ordered GeS₀.₅Se₀.₅, sheet, +0.5% in-plane biaxial strain | DFT (PBE) (remark: doubtful: it relaxed to a cell whose proportions differ from the given one's by over 8%) | calculated E_g: 1.46 eV
lanthanum lead germanide LaPbGe in P6̄m2, No. 187 | LAK | density of states N(E) averaged over approximately E_F ± 0.2 eV: 0.556 states/eV per atom | avg. Fermi velocity v_F: 5.784 10⁵ m/s
tetracobalt nitride in Pm3̄m, No. 221 | WC | magnetic moment per atom: 1.25 μB/atom
cadmium zinc sulfide Cd₅ZnS₆ in R3, No. 146, at the lattice parameters of Cd₅ZnSe₆ | HSE06@PBE | calculated E_g: 1.85 eV
Pd-Ni compound Pd₂Ni₅ in Immm, No. 71 | EAM (force field) | bulk modulus B_0: 152 GPa
ZnCdSSe in Pmm2, No. 25 | DFT (PBEsol) | directionally averaged hole effective mass (harmonic mean): 0.237 m₀
altaite (lead telluride), +2% uniaxial strain parallel to [001] | DFT (PBE) | ΔE vs. the undeformed cell: 4.158 meV/atom | σ_uniaxial (tensile > 0): 1.810 GPa
Sc6InN7 in R-3m, +1% biaxial strain in the (0001) plane | DFT (PBEsol) | volume per atom: 11.6 Å³/atom